DFT results

DFT-PBEsol run on RbAgO in I4/mmm, no. 139, Pb incorporated on the Ag sublattice, substituted fraction x = 1/12 finished: substitution energy = 0.4 eV